At the r2SCAN+rVV10 level, a Ce-for-Mo substitution (CeMo) in 2H-molybdenum diselenide (remark: this charge state isn't settled) shows a cerium Bader net charge at a total defect charge of 0 of 1.56 e.
According to r2SCAN, an additional He atom in a-TiN (in one cell, at the highest saddle of the easiest endless path, with nearby atoms Ti 1.86, Ti 1.91, Ti 2.22, Ti 2.27 Å away) (remark: a learned potential made the glass; no mode is imaginary here, as the unstable one also moves the host) has a lowest of the three local vibrational mode (LVM) frequencies of He in the frozen host of 166 1/cm, a ν_2 of He (fixed host, ν_1 ≤ ν_2 ≤ ν_3) of 382 1/cm and a vibration frequency of the stiffest of the three helium modes in a static host of 794 1/cm.
According to HSE06, W_Ga-H complex near the a-Al2O3/a-InGaZnO4 interface (2.6 Å into the amorphous InGaZnO4 from interface 2) (remark: one site in one model; shallow levels aren't counted; includes a wider rearrangement of the stack; its depth differs with its charge) has a thermodynamically stable charge state for all Fermi levels in the gap of amorphous InGaZnO4 of 4 e.
At the r2SCAN level, InAlP2 (P-4m2) with C on 1.56% of the P sites (3.4×10²⁰ cm⁻³) (ordered alloy, periodic array of neutral dopants, at the undoped r2SCAN lattice) (remark: not checked against measurements) shows a (E_VBM − E_F)_SOC − (E_VBM − E_F)_noSOC for the rigid-band pristine host with the same number of holes of 0.024 eV.
At the PBEsol on HSE06 geometries level, the Ge–B complex (GeSi–BSi) in β-silicon nitride (charge 0, spin 1/2, about Cs symmetry, nucleus: Si with 4 N at 1.72 to 1.74 Å, 3.5 Å from the atom with the most spin, mean of 2 alike) shows a site spin magnetisation (Voronoi-cell integration) of 0.001 electrons.
At the r2SCAN+rVV10 level, a free-standing (101) film of 4 cation layers cut from anatase (I41/amd) TiO2 (2×1 cell, with 1 × (O replaced by 2 Cl) on each face per 39 Å² cell) (remark: not checked against measurements; the k-mesh can miss a band edge) shows an ionisation energy (mean of both faces) of 8.46 eV, an electron affinity referenced to the mean vacuum level of the two surfaces of 5.97 eV and a calculated energy band gap (counting any surface states) of 2.48 eV.
At the RPBE//rev-vdW-DF2 level, adsorbed RhCl(CO) on Rh(211) with preadsorbed O at 15.0 atoms/nm² (1.07 nm² cell) (remark: the same calculation in rev-vdW-DF2 missed its lab check on clean surfaces; the surface itself rearranges; the layer rearranges into a higher form than its reference, and a lower one may exist; the search may have missed a lower arrangement of the layer; it binds differently on the clean surface) shows a ΔΔE_ads vs. clean surface (positive = weaker binding) of 1.48 eV.
According to optB88-vdW//rev-vdW-DF2, the reaction SiH3Cl* → SiH3* + Cl* on Co/Si-terminated CoSi(100) precovered with 13.7 Si per nm² (1.17 nm² cell) (remark: not checked against measurements) has a ΔE_rxn (species adsorbed separately) of -1.13 eV.
According to LAK on r2SCAN geometries, a Ga atom (bonded to 5 O; 3.67 Å from the defect) at an O vacancy (charge +2; the missing O was bonded to 1 In and 2 Ga; nearest metals Ga at 2.5 Å, In at 2.7 Å, In at 3.4 Å, Ga at 3.6 Å and Ga at 3.7 Å) in a-In-Ga-O (cation ratio In:Ga = 1:5) (remark: such values missed their lab check; a learned potential made the glass; includes a lasting rearrangement of the glass) has a ⁷¹Ga quadrupolar coupling constant C_Q of -17.0 MHz.
According to PBEsol, non-polar orthorhombic (Pbcn) Hf0.5Zr0.5O2 with Se on 1.56% of the anion sites (stress-free, one quasi-random Hf16Zr16O63Se cell) (remark: not checked against measurements) has a calculated energy band gap (counting any defect levels) of 3.33 eV.
According to r2SCAN+rVV10, La-doped polar orthorhombic Hf0.75Zr0.25O2 (Pca2₁) with La on 12.5% of cation sites and charge-compensating vacancies on 3.12% of O sites (stress-free, one quasi-random Hf21Zr7La4O62 cell, lowest unconstrained path found for polarization reversal in 32 formula units) has a volume per cation at the transition state of 34.61 Å^3 and a calculated energy band gap (at the transition state) of 4.14 eV.
At the harmonic transition-state theory on r2SCAN+rVV10//rev-vdW-DF2 level, the reaction Ir(MeCp)(chd)* → Ir(cyclo[C(CH2)CHCHCHCH])(chd)* + H* on Ir(111) precovered with 5.6 CO per nm² (1.61 nm² cell, chd: 1,3-cyclohexadiene) (remark: the same calculation in rev-vdW-DF2 missed its lab check on clean surfaces' barriers; includes a transfer of charge that depends on the cell, and is probably overstated; may be too fast, as any rise to the separated fragments isn't counted) shows a log10 of the rate constant of the forward reaction in s⁻¹ at 200 °C of 8.4, a log10 of the rate constant of the forward reaction in s⁻¹ at 300 °C of 9.1 and a log10 of the rate constant of the forward reaction in s⁻¹ at 400 °C of 9.6.
According to RPBE on rescaled r2SCAN geometries, a self-supporting film (orientation (110), thickness 1.14 nm) of tungsten disilicide (No. 139) (5 atomic layers, with 5.6 F atoms/nm² adsorbed in an ordered layer on the top face, 300 K, current along [1-10]) (remark: not checked against measurements; functionals differ widely on its moments) has a ballistic-limit G/W (chemical potential shift Δμ = -0.2 eV) of 4.89 G₀/nm, a ballistic-limit G/W (chemical potential shift Δμ = -0.1 eV) of 5.75 G₀/nm, a ballistic-limit G/W (chemical potential shift Δμ = +0.1 eV) of 5.54 G₀/nm and a ballistic-limit G/W (chemical potential shift Δμ = +0.2 eV) of 5.90 G₀/nm.
According to r2SCAN, an O atom (bonded to 1 In, 1 Ga and 1 Zn; 2.02 Å from the defect) at interstitial H (charge -1; as a hydroxyl; nearest metals Ga at 2.3 Å, Zn at 2.5 Å, Zn at 2.8 Å, Ga at 2.9 Å and In at 2.9 Å) in amorphous In-Ga-Zn oxide (In:Ga:Zn = 2:3:1) (remark: not checked against measurements; a learned potential made the glass; it may ionize in a larger cell; metals trap two of the electrons, and in HSE06 such forms are almost never as stable as charge +1; without the cell's charged background, about 0.2 eV higher per unit of positive charge; with the core hole its sign may differ) has an initial-state O 1s core-level binding energy shift relative to the O average in the defect-free film of -0.43 eV and an initial-state contribution to the O 1s binding energy shift, referenced to the same atom with no defect present of 0.22 eV.
According to r2SCAN on HSE06 geometries, Li on Ga's site next to interstitial Li in beta-Ga2O3 (C2/m) (charge 0, spin 1/2, on the Ga site with 4 O at a mean 1.84 Å, about C1 symmetry, nucleus: Ga with 4 O at 1.82 to 1.86 Å, 3.31 Å from the atom with the most spin) (remark: a lower, rearranged state exists; the isotropic part lacks core polarization; in a test radical the isotropic part was over 25% off the all-electron value) has a ⁶⁹Ga isotropic hyperfine coupling of -22.9 MHz and a ⁶⁹Ga anisotropic hyperfine parameter b (A∥ = a + 2b) of 0.62 MHz.
According to HSE06 on r2SCAN geometries, an In atom (neighbours O at 2.04, 2.12, 2.14 and 2.36 Å; H at 1.81 Å; nearest metal In at 3.09 Å; 1.81 Å from the defect) at an O vacancy holding one H (charge +1; as H on metal; the missing O was bonded to 3 In; nearest metals In at 2.0 Å, In at 2.3 Å, In at 2.4 Å, In at 3.1 Å and In at 3.2 Å) in amorphous In-Zn oxide (In:Zn = 2:1) (remark: such values missed their lab check, which had only other elements; a learned potential made the glass; the structure isn't a minimum in HSE06) has a C_Q(¹¹⁵In) of -187 MHz and an EFG tensor asymmetry of 0.64.
According to HSE06-D3(BJ)//r2SCAN+rVV10, the ligand transfer F* + SiCl3(CH3) → Cl* + SiFCl2(CH3), which hands Cl to a top Hf atom (originally bonded to 6 F) on (100) HfF4 surface (1.52 nm² cell) (remark: not checked against measurements) has an energy of the most strongly bound state found relative to the separated reactants of -1.16 eV and a reaction energy from the strongest-bound state located to the separated products of 0.89 eV.
At the HSE06 on r2SCAN geometries level, an O atom (bonded to 4 Zn; 3.34 Å from the defect) at an O vacancy (charge +2; the missing O was bonded to 1 Ga and 3 Zn; nearest metals Zn at 1.8 Å, Zn at 2.1 Å, Zn at 2.3 Å, Ga at 2.5 Å and Zn at 3.2 Å) in a-Ga-Zn-O (cation ratio Ga:Zn = 1:5) (remark: such values missed their lab check; a learned potential made the glass) shows a ¹⁷O NMR quadrupolar coupling parameter C_Q of -1.73 MHz.
At the PBEsol on r2SCAN+rVV10 geometries level, a freestanding (001)-oriented HfO2 thin film 6 cation layers thick, cut from the ferroelectric orthorhombic Pca2_1 phase (polar axis c, 1×2 cell, with 2 × (OH⁻ added on the positive face and H⁺ added on the negative face), doped with 2 Lu for Hf and 1 O vacancy per 52 Å² cell, dopants in the outermost cation layer at the polarization's negative face) (remark: not checked against measurements) shows a solution energy of lutetium for host + bixbyite Lu2O3 → Lu-doped host + monoclinic HfO2 of -0.281 eV per Lu.
According to transition-state theory with Eckart tunneling on CCSD(T)//ωB97X-D3(BJ), BH(CH3)2 + SiH4 → BH2CH3 + SiH3CH3 (gas-phase ligand exchange) (remark: not checked against measurements) has a common logarithm of the high-pressure limiting rate coefficient in cm³ molecule⁻¹ s⁻¹ at 100 °C of -28.4, a common logarithm of the high-pressure limiting rate coefficient in cm³ molecule⁻¹ s⁻¹ at 200 °C of -25.4, a common logarithm of the high-pressure limiting rate coefficient in cm³ molecule⁻¹ s⁻¹ at 300 °C of -23.3 and a common logarithm of the high-pressure limiting rate coefficient in cm³ molecule⁻¹ s⁻¹ at 400 °C of -21.9.
According to r2SCAN, BAs (F-43m) with C on 6.25% of the B sites (2.3×10²¹ cm⁻³) (periodic array of neutral dopants, at the undoped r2SCAN lattice, no spin-orbit coupling) (remark: not checked against measurements) has a calculated E_g (undoped host) of 1.368 eV.
At the rev-vdW-DF2 with HSE06 band edges level, a Gd-for-Mg substitution (GdMg) in magnesium aluminate spinel (with the pure elements as reservoirs) (remark: the guest's 4f shell is frozen; not checked against measurements) shows a defect formation energy at mid-gap of 0.28 eV and a q minimizing the formation energy E_f(q) at E_F = E_g/2 above the VBM of 1 e.
At the HISS + transition-state theory with a kT/h prefactor level, Si_2O≡Si dangling bond near the Si(001)/Al2O3 interface (0.6 Å into the Si from interface 2, the lower (001) face of Si against Al2O3, total charge 0, reaction: Si• + HCl → Si-Cl + H) (remark: one path at one site in one model; the released atom ends up bonded, not free; an end point may not be fully relaxed; more than one step, with one saddle converged; not checked against measurements) shows a log10 of the ZPE-corrected reverse rate constant in s⁻¹ at 125 °C of -4.5 and a log10 of the ZPE-corrected reverse rate constant in s⁻¹ at 400 °C of 2.8.
At the r2SCAN level, chromium impurity atoms dissolved in ditungsten carbide (No. 162) (rich limits set by the pure elements or spontaneous vacancies, ignoring other compounds) (remark: not checked against measurements) shows an equilibrium interstitial diffusion activation energy Q in the W-rich limit, measured from its lowest-energy site of 5.54 eV and an equilibrium interstitial diffusion activation energy Q in the C-rich limit, measured from its lowest-energy site of 5.58 eV.
At the r2SCAN level, an O atom (bonded to 2 Ga and 1 Zn; 2.83 Å from the defect) at interstitial H (charge +1; as a hydroxyl; nearest metals Zn at 2.5 Å, In at 2.5 Å, Ga at 2.7 Å, In at 2.7 Å and In at 2.9 Å) in amorphous mixed oxide of indium, gallium and zinc in the atomic proportions 2:1:1 (remark: not checked against measurements; a learned potential made the glass; includes a lasting rearrangement of the glass; without the cell's charged background, about 0.2 eV higher per unit of positive charge; with the core hole its sign may differ) shows an initial-state O 1s core-level binding energy shift relative to the O average in the defect-free film of -0.33 eV and an initial-state contribution to the O 1s binding energy shift, referenced to the same atom with no defect present of -0.07 eV.
According to r2SCAN + T-matrix, a Fe-for-C substitution (FeC) in 3C-silicon carbide (No. 216) (charge +2, 2 unpaired electrons, Fe relaxed off the site, like an interstitial beside a vacancy) (remark: not checked against measurements; the defect's scattering is probably a little low; a charged defect's resonance can depend on the cell's size; leaves out scattering by the defect's spin or reorientation) has a lowest resonant phonon-scattering frequency, sharp or broad, from the scattering phase shifts of 4.0 THz.
At the r2SCAN+rVV10 level, the etch step (*Si)3SiBr + MeOH(g) → (*Si)3Si(OCH3) + HBr(g) (MeOH replacing Br) on Si(111) with a monolayer of Br (one on each outermost Si atom) (1.15 nm² cell) (remark: this method missed its lab check on barriers) shows a reaction barrier measured from the adsorbed initial state of 2.61 eV, an E_TS (relative to separated reactants) of 2.36 eV, an E(TS) − E(adsorbed products) of 2.50 eV and an overall activation energy (maximum energy rise from any state to any later state, desorption included) of 2.61 eV.
According to LAK on r2SCAN geometries, an O atom (bonded to 4 Zn; 3.79 Å from the defect) at an O vacancy holding two H (charge 0; as two H on metals; the missing O was bonded to 2 In and 2 Zn; nearest metals Zn at 2.1 Å, Zn at 2.1 Å, In at 2.2 Å, In at 2.8 Å and Zn at 3.2 Å) in a-In-Zn-O (cation ratio In:Zn = 1:5) (remark: such values missed their lab check; a learned potential made the glass) has a ¹⁷O NMR quadrupolar coupling parameter C_Q of -1.71 MHz.
At the RPBE ΔSCF on r2SCAN+rVV10 geometries level, a C atom (bonded to H, O and 2 C; one of 4 alike) of intact adsorbed Ti(OiPr)4 on clean Ru(0001) (coverage 0.63 per nm²) (remark: its lab check passed, but had no case like this) shows a binding energy of the C 1s photoemission line (zero at the Fermi level, calibrated using one measured line) of 286.10 eV.
According to r2SCAN + transition-state theory, interstitial F in amorphous InGaZnO4 of low density (5.53 g/cm³) (mean over sites) (remark: a learned potential made the glass; not checked against measurements; a lower hop is often missed; one hop doesn't show how mobile it is) has a log10 Γ for the lowest-barrier hop of F to another site, Γ in s⁻¹, q = -1, 100 °C of -1.9, a log10 Γ for the lowest-barrier hop of F to another site, Γ in s⁻¹, q = -1, 250 °C of 2.3 and a log10 Γ for the lowest-barrier hop of F to another site, Γ in s⁻¹, q = -1, 400 °C of 4.7.
According to HSE06, C on O's site next to Nb on Hf's site in monoclinic HfO2 (P21/c) (charge -2, spin 1/2, on the O site with 4 Hf at a mean 2.20 Å, about C1 symmetry, nucleus: C with 1 Nb at 1.99 Å and 3 Hf at 2.15 to 2.20 Å, part of the defect, 1.99 Å from the atom with the most spin) has a smallest-magnitude principal component of the carbon-13 HFC tensor of -7.59 MHz, a ¹³C hyperfine principal value A_2 (intermediate in magnitude) of -12.6 MHz, a ¹³C hyperfine tensor eigenvalue with the largest absolute value of -19.1 MHz and a core-polarization correction to the ¹³C Fermi-contact hyperfine coupling of 1.85 MHz.
At the HSE06 on r2SCAN geometries level, an O atom (bonded to 4 In; 3.33 Å from the defect) at an O vacancy holding one H (charge +1; as H on metal; the missing O was bonded to 3 In and 1 Ga; nearest metals Ga at 1.8 Å, In at 2.2 Å, In at 2.5 Å, In at 2.8 Å and In at 3.6 Å) in amorphous In-Ga-Zn oxide (In:Ga:Zn = 10:1:1) (remark: such values missed their lab check; a learned potential made the glass; the structure isn't a minimum in HSE06) shows a ¹⁷O NMR quadrupolar coupling parameter C_Q of -0.90 MHz.